Computed values

Q: What does PBE give for ordered Al$_{0.5}$In$_{0.5}$GaO$_3$ (Cm)?
A: The mean electron effective mass is 0.24 electron masses.

Q: What does r2SCAN give for Cs$_3$ZnBr$_5$ (I4/mcm) (-4.5% biaxial strain in the (001) plane, other dimensions held)?
A: The mean electron effective mass is 0.42 electron masses.

Q: What does LAK give for Rb2AgSbBr6 (Fm-3m)?
A: The mean electron effective mass is 0.29 electron masses.

Q: What does r2SCAN give for ordered Sn$_{0.5}$Ge$_{0.5}$O (Cm)?
A: The mean electron effective mass is 0.35 electron masses.

Task: estimate the GLLB-SC result for ordered ZnSe$_{0.5}$Te$_{0.5}$ (P3m1) (+2% biaxial strain in the (10-10) plane).
Answer: mean electron effective mass 0.10 electron masses

Q: What does rVV10 give for Ga$_2$AlBP$_4$ (Pmm2)?
A: The mean electron effective mass is 0.33 electron masses.

Task: estimate the PBEsol result for tantalum(V) nitride (Imm2) (+3% biaxial strain in the (001) plane, other dimensions held).
Answer: mean electron effective mass 0.45 electron masses

Task: estimate the PBE result for AlN (P63/mmc) (+0.75% uniaxial strain along [11-20]) (remark: doubtful).
Answer: mean electron effective mass 0.43 electron masses

Q: What does PBEsol give for Si$_3$CO$_8$ (C2) (+1.5% biaxial strain in the (001) plane, other dimensions held)?
A: The mean electron effective mass is 0.53 electron masses.

Q: What does GFN1-xTB (tight binding) give for 33R-SiC (R3m) (+3% uniaxial strain along [11-20], other dimensions held)?
A: The mean electron effective mass is 0.59 electron masses.
Experiment gives unstrained SiC (α, wurtzite, P63mc) an electron mass of 0.6 m_e.

Q: What does LDA give for Cs$_2$LiGaH$_4$F$_2$ (C2/m) (+2% uniaxial strain along [001], other dimensions held)?
A: The mean electron effective mass is 0.55 electron masses.

Task: estimate the PBE result for YLaSi2O7 (C2).
Answer: mean electron effective mass 0.56 electron masses